{"formula": "K2BaMgP2O8", "sg": "P-3m1, #164", "xc": "SevenNet-0+D3(BJ) (machine-learned potential)", "bulk modulus B_0 [GPa]": 81}
{"formula": "antiperovskite Mn3GaC", "sg": "Pm-3m, #221", "xc": "PBE", "bulk modulus B_0 [GPa]": 213}
{"formula": "Hg4SeTe3", "sg": "P-4m2", "xc": "Stillinger-Weber (force field)", "bulk modulus B_0 [GPa]": 44}
{"formula": "fluorite titanium(IV) oxide", "sg": "Fm-3m, #225", "xc": "PBEsol", "remark": "doubtful", "bulk modulus B_0 [GPa]": 270, "lab value": "TiO2 (tetragonal): bulk modulus 206 GPa (polycrystal, 293 K)"}